Compound	Case	Method	Remark	Result
dried amorphous SiO2, with strained, exposed Si and 1.4 free OH per nm²	reaction O-H* + InMe3 → O-InMe2* + CH4 (first ligand exchange), 1.45 nm² cell	transition-state theory on HSE06-D3(BJ)//r2SCAN+rVV10 with a CCSD(T) cluster correction	r2SCAN+rVV10 missed its lab check on barriers; one patch of a glass that a learned potential made	log10 of the rate of crossing the barrier in s⁻¹ (from the gas at 1 Torr, per free site, 100 °C) 4.3; log10 of the rate of crossing the barrier in s⁻¹ (from the gas at 1 Torr, per free site, 200 °C) 3.4; log10 of the rate of crossing the barrier in s⁻¹ (from the gas at 1 Torr, per free site, 300 °C) 2.9; log10 of the rate of crossing the barrier in s⁻¹ (from the gas at 1 Torr, per free site, 400 °C) 2.6
Si(111) with one Cl bonded to every outermost Si atom	etch step F2(g) → F (on its neighbour Si) + F (on the site's own Si), with the surface's Si-Si and Si-Si (the named bond) parted, and Si-Cl formed (the first reaction of F2 near the Si-Si back bond of (*Si)2SiCl2; once the site has reacted with 1 Cl2), lateral cell area of 1.15 nm²	transition-state theory on r2SCAN+rVV10	this method missed its lab check on barriers; a structure isn't fully relaxed; an adsorbed atom starts beneath the surface; another bond may react more easily; includes the strain of a crowded layer	log10 of the rate of crossing the barrier in s⁻¹ (from the gas at 1 Torr, per free site, 25 °C) -3.0; log10 of the rate of crossing the barrier in s⁻¹ (from the gas at 1 Torr, per free site, 250 °C) -0.2; log10 of the rate of crossing the barrier in s⁻¹ (from the gas at 1 Torr, per free site, 600 °C) 1.5; log10 of the rate constant of crossing the barrier in s⁻¹ (from the adsorbed state, 25 °C) 4.2